- aqueous cleavage of the Si-Si bond of SiH(OSiH3)(SiH3)-SiH3 (a cluster model of silicon's native oxide) by OH⁻ with N(CH3)4⁺, 3 additional explicit water molecules, 1 M preassociated etchant, associative pathway: LC-ωPBE-D3(BJ)/SMD//B3LYP-D4 (remark: this method missed its lab check; the change with temperature is unreliable; rough, as its top isn't a saddle) per-bond log10 TST rate (rate in s⁻¹) for 1 M preassociated etchant at T = 80 °C 7.3
- hydrolysis of the Si–Ge bond in the SiGe cluster model Si(GeH3)(OH)F-GeH3 by H2O in aqueous solution, extra explicit H2O: 3, medium: pure water, mechanism: associative: r2SCAN-D4/SMD//B3LYP-D4 (remark: this method missed its lab check; the change with temperature is unreliable; ωB97M-V's barriers for Ge and SiGe are far above those from measured etch rates) log10 of the reaction rate per bond in 1/s from the Eyring equation for pure water at 80 °C 2.6, log10 of the reaction rate per bond in 1/s from the Eyring equation for pure water at 160 °C 2.8